Calculated properties

Calculations on a (1 1 0) slab of CeO2 (#225) (fluorite-type structure, 15.4 Å slab, relaxed in the 1×1 cell, cut between atomic planes 1.92 Å apart, with Ce and O outermost on both sides, for the O atom 1.88 Å below the outermost atom) with DFT (r2SCAN) (remark: may depend on the slab's thickness) yield an outward displacement from the bulk site of 0.00 Å, a lateral displacement from the bulk site of 0.01 Å, a Bader charge of -1.19 e and a shortest O-Ce distance of 2.212 Å. With binary-encounter-Bethe (BEB) theory on G0W0 levels//ωB97X-D3(BJ), we obtain for gaseous Te(OH)2 (name: dihydroxotellurium) (remark: not checked against measurements) a total electron-impact ionization cross section at 70 eV of 9.06 Å², a total electron-impact ionization cross section at 100 eV of 8.80 Å², a total electron-impact ionization cross section at 200 eV of 7.01 Å², a total electron-impact ionization cross section at 500 eV of 4.15 Å² and a total electron-impact ionization cross section at 1000 eV of 2.52 Å². With DD-RSH-CAM, we obtain for boron replacing magnesium in ordered Mg0.75Cd0.25Te (#215) (an ordered alloy) a distance from the B atom to its nearest neighbour, Te (charge -1) of 2.39 Å and a displacement of the B atom from the lattice site (charge -1) of 1.64 Å. With DFT (r2SCAN), we obtain for bismuth replacing magnesium in Al2MgO4 spinel (#227) a unpaired electrons (charge +3) of 0.0, a unpaired electrons (charge +2) of 1, a unpaired electrons (charge +1) of 0.0, a unpaired electrons (charge 0) of 1, a unpaired electrons (charge -1) of 0.0 and a local moment on the Bi atom (charge +2, in its PAW sphere) of 0.09 μB. Calculations on (Ga, Gd)-codoped w-AlN with Ga on 4.17% and Gd on 4.17% of cation sites (stress-free, one quasi-random Al44Ga2Gd2N48 cell, single domain) with DFT (r2SCAN) (remark: the same calculation in r2SCAN+rVV10 missed its lab check) yield a piezoelectric constant d33 of 5.4 pm/V, a piezoelectric constant d31 of -2.3 pm/V, a piezoelectric constant d15 of -3.0 pm/V and a piezoelectric constant d33,f of a clamped film (along c) of 4.03 pm/V. Calculations on CH2NH2 adsorbed on the Si/Ti termination of Ti5Si3(0001) with optB88-vdW//rev-vdW-DF2 (remark: the same calculation in rev-vdW-DF2 missed its lab check; the program warned about an electronic state) yield a formation energy (against CH4(g), NH3(g) and H2(g)) of -0.78 eV. Calculations on an O atom (bonded to 1 In and 2 Ga; 2.89 Å from the defect) at an O vacancy (charge +2; the missing O was bonded to 4 In; nearest metals In at 2.3 Å, In at 2.4 Å, In at 2.6 Å, In at 2.7 Å and Ga at 3.3 Å) in a-In–Ga–Zn–O with cation ratio In:Ga:Zn = 3:2:1 with LAK on r2SCAN geometries (remark: such values missed their lab check; a learned potential made the glass; the structure isn't a minimum in HSE06) yield a quadrupole coupling C_Q of ¹⁷O of 5.37 MHz. With PBEsol on HSE06 geometries, we obtain for boron replacing gallium adjacent to a gallium vacancy in GaAs (charge -1, spin 1, about Cs symmetry, nucleus: As with 3 Ga at 2.44 to 2.46 Å, 3.78 Å from the atom with the most spin, mean of 2 alike) (remark: rough, as it's sensitive to the k-mesh) a quadrupole coupling eQVzz/h of ⁷⁵As of 23.7 MHz. With rev-vdW-DF2, we obtain for an interstitial S atom just below the stepped (211) surface of iridium (1.4 S atoms/nm², most stable site 2.15 to 4.3 Å deep) (remark: metastable, as a structure with a displaced host atom lies over 1 eV lower) a height of S above the clean surface's top atoms of -3.63 Å, a distance from S to the nearest Ir of 2.18 Å and a Bader charge of S of -0.15 e. With r2SCAN+rVV10, we obtain for a 2-atom Sn cluster on α-cristobalite SiO2(101) with 2.4 OSiMe3 and 2.4 OH per nm² (lowest form found, unreacted with the surface) (remark: this method missed its lab check; may include a change of the surface itself; an atom lies within the surface) a binding energy per atom against free atoms (positive if bound) of 1.57 eV. Calculations on the first transition state in the aqueous cleavage of the Ge-O bond of Ge(GeH3)2(OH)-OGeH3 (a cluster model of germanium's native oxide) by HCl (3 further explicit waters, etchant at 1 mol/L, its parts already together, associative path; at this point: Ge-Cl forms and H transfer) with ωB97M-V/SMD//B3LYP-D4 yield a Ge-O Wiberg bond order (bond to the leaving group) of 0.58, an intrinsic atomic orbital charge on the central Ge of 0.86 e, an intrinsic atomic orbital charge on the leaving O of -0.84 e and a Ge-Cl Wiberg bond order (forming bond) of 0.17. With a collision-limit estimate on CCSD(T)//PBE0-D3(BJ), we obtain for the gas-phase reaction Cu(acac)(PH3) → Cu(acac) + PH3 (acac: acetylacetonato) (remark: not checked against measurements) a log10 of an upper bound on the high-pressure rate constant in s⁻¹ (200 °C) of 2.6, a log10 of an upper bound on the high-pressure rate constant in s⁻¹ (300 °C) of 5.1 and a log10 of an upper bound on the high-pressure rate constant in s⁻¹ (400 °C) of 6.9. Calculations on polar o-HfO2 co-doped on the cation sublattice with Ba (3.12%) and W (3.12%) (stress-free, one quasi-random Hf30BaWO64 cell, uniform polarization reversal through the tetragonal structure) with DFT (LDA) (remark: the same calculation in r2SCAN+rVV10 missed its lab check; the tetragonal structure is distorted; real films switch at far lower fields) yield an intrinsic coercive field from the path's steepest slope (forward) of 16.7 MV/cm and an intrinsic coercive field from the path's steepest slope (backward) of 17.5 MV/cm. Calculations on B(CH3)3 + N2H4 → B(CH3)2(NHNH2) + CH4 (gas-phase protonolysis) with transition-state theory with Eckart tunneling on PW6B95-D3(BJ)//ωB97X-D3(BJ) (remark: the same calculation in ωB97M-V missed its lab check on rates) yield a log10 of the rate constant in cm³ molecule⁻¹ s⁻¹ (100 °C, high-pressure limit) of -26.4, a log10 of the rate constant in cm³ molecule⁻¹ s⁻¹ (200 °C, high-pressure limit) of -24.0, a log10 of the rate constant in cm³ molecule⁻¹ s⁻¹ (300 °C, high-pressure limit) of -22.3 and a log10 of the rate constant in cm³ molecule⁻¹ s⁻¹ (400 °C, high-pressure limit) of -21.0. Calculations on the reaction AlH3(N(CH3)3)* → AlH3* + N(CH3)3* on Al-terminated RuAl(100) precovered with 2.5 Me-amd per nm² (1.61 nm² cell, Me-amd: N,N'-dimethylacetamidinate) with RPBE//rev-vdW-DF2 (remark: only an estimate, as no saddle converged; the top lies below the separated reactants or products) yield an activation barrier from the adsorbed reactant of -0.02 eV. With hybrid DFT (HSE06), we obtain for Fe_Te defect in a free-standing 2H-MoTe2 monolayer (remark: may be a broken-symmetry spin state; such sites, shapes and spins missed their lab check) a net spin moment (charge 0) of 4 μB. With r2SCAN molecular dynamics, we obtain for one impact of a neutral 25 eV He atom on fluorinated (-111)-oriented surface of monoclinic-phase HfO2 with fluorine at 18.3 atoms per square nanometre (incident along the normal, aimed at a point 0.1 Å from the highest Hf atom, on a line that passes 0.54 Å from F 1.8 Å above the top and 0.10 Å from Hf at the top, slab at 0 K, depths below the host's highest atom, negative above it) (remark: one trajectory, not a mean) a gain in potential energy (at 89.2 fs) of 4.26 eV. Calculations on the aqueous cleavage of the Si-O bond of Si(OH)3-OPO(OH)2 (a cluster model of phosphosilicate glass) by HF2⁻ with NH4⁺ (3 further explicit waters, etchant at 1 mol/L, its parts already together, associative path) with PBE0-D3(BJ)/SMD//B3LYP-D4 (remark: this method missed its lab check) yield a Gibbs energy barrier at 25 °C (largest rise from the reactants or any minimum reached first) of 39.0 kJ/mol and a log10 of the Eyring rate per bond in s⁻¹ (25 °C, 1 mol/L of preassociated etchant) of 6.0. With HSE06 ΔSCF on r2SCAN geometries, we obtain for a random atom in a-In–Ga–Zn–O with cation ratio In:Ga:Zn = 1:3:2 (defect-free) (remark: not checked against measurements; a learned potential made the glass) a core-level In 3d binding-energy shift (relative to its element's mean in the defect-free film, mean over 16 sites) of -0.08 eV, a core-level In 3d binding-energy shift (relative to its element's mean in the defect-free film, lowest of 16 sites) of -0.51 eV, a core-level In 3d binding-energy shift (relative to its element's mean in the defect-free film, highest of 16 sites) of 0.52 eV, a scatter (1σ) of the core-level In 3d binding-energy shift (over 16 sites) of 0.29 eV, a core-level In 3d binding-energy shift (relative to its element's mean in the defect-free film, mean over the 9 sites where it's bonded to 5 O) of -0.01 eV and a core-level In 3d binding-energy shift (relative to its element's mean in the defect-free film, mean over the 6 sites where it's bonded to 6 O) of -0.21 eV. With ωB97M-V/SMD//B3LYP-D4, we obtain for the aqueous oxidation of the Si-H bond of Si(SiH3)(NH2)(OH)-H (a cluster model of silicon with nitrogen) by HO2⁻ (3 further explicit waters, etchant at 1 mol/L, an alternative to the lowest path found, multistep oxidation) (remark: this method missed its lab check; rough, as a constrained structure stands in for a saddle; probably too high, as this functional overestimates saddles with a long O-O bond) a Gibbs energy barrier at 25 °C (largest rise from the reactants or any minimum reached first) of 74.3 kJ/mol. With r2SCAN+rVV10, we obtain for Sb cluster with 3 atoms on Pt(111) (lowest flat-lying form) (remark: the program warned about an electronic state) a shortest Sb-Sb distance within the cluster of 3.63 Å, a shortest distance to a surface Pt atom of 2.53 Å, a net Bader charge on the cluster of 2.15 e, a net Hirshfeld spin moment on the cluster of 0.0 μB and an adhesion energy against the free cluster frozen in this shape (positive if bound) of 12.70 eV. With hybrid DFT (HSE06), we obtain for Al on Si's site next to interstitial H in HfSiO4 (I41/amd) (charge +1, spin 1/2, about C1 symmetry, nucleus: Si with 4 O at 1.62 to 1.63 Å, 3.43 Å from the atom with the most spin) a net spin on the atom (in its Voronoi cell) of -0.001 electrons and a net p spin on the atom (in its PAW sphere) of -0.001 electrons. With r2SCAN+rVV10, we obtain for the etch step (*N)2Si(OH)2 + H2O(g) → (*N)Si(OH)3 + *NH (H2O breaking the Si-N back bond, with a neighbouring group of the surface as the proton's relay; once the site has reacted with 1 H2O) on a-Si3N4 with 4.3 NH2/nm² and 4.3 NH/nm² (at the Si that starts bonded to O at 1.65, O at 1.66, N at 1.74 and N at 1.74 Å, whose 1.74 Å bond breaks, 1.16 nm² cell) (remark: this method missed its lab check on barriers; its edge-sharing tetrahedra may be unusually reactive; one patch of a glass that a learned potential made; one site of one small amorphous model; the surface is metastable, as it has a lower form) an activation barrier (from the adsorbed state) of 1.41 eV, a transition-state energy (relative to the separated reactants) of 0.63 eV, a reverse barrier of 1.68 eV and an overall barrier (largest rise from any state to a later one) of 1.41 eV. Calculations on C substituting for Si at the coincidence interface of tetragonal MoSi2(110) with Ta-terminated WC-type TaN(0001) (most stable site, one solute atom per 0.71 nm², matched at 4:9 surface cells, rotated by 0.1°, TaN strained by 2.8% and 2.5%) with DFT (r2SCAN) (remark: an idealized interface, with no sites tried inside the TaN) yield a shortest C-Si distance from the solute of 1.89 Å, a shortest C-Ta distance from the solute of 2.17 Å, a shortest C-Mo distance from the solute of 2.33 Å, a Bader charge of the C solute of -1.90 e and a Voronoi volume of the C solute of 12.4 Å³.